Janus monolayer of SnS-type SnSiTe2 with the SiTe half above and the SnTe half below, relaxed from a polar start by HSE06 on r²SCAN+rVV10 geometries (remark: not checked against measurements; another form is lower than the polar one) -> in-plane 2D polarization 384 pC/m, electrostatic potential step (vacuum above minus below) -0.567 V, effective charge of a metal atom over its polar displacement 5.8 e